Computed values

r2SCAN with HSE06 band edges predicts that a Ru atom occupying a Nb lattice site ($\mathrm{Ru_{Nb}}$) in ζ-niobium pentoxide (remark: less sure for a partly filled d or f shell; a charge may not be stable; the host's gap is unsure) has a (3+/2+) CTL above the VBM of 0.97 eV, a (3+/2+) CTL below the CBM of 3.09 eV, a (2+/+) CTL above the VBM of 1.18 eV and a (2+/+) CTL below the CBM of 2.88 eV.
BEEF-vdW on rescaled rev-vdW-DF2 geometries predicts that S in place of one Ir atom 4.4 Å below the Ir(111) surface (remark: the same calculation in rev-vdW-DF2 missed its lab check on pure metals) has a formation energy of substitutional S on the Ir site relative to H$_{2}$S(g) − H$_{2}$(g) and Ir(s) of 2.49 eV.